Calculated properties

When KGeON (Pca21) is calculated with r²SCAN, the depth of the in-gap state of the self-trapped hole is 1.25 eV and the energy gain upon hole self-trapping is 0.41 eV.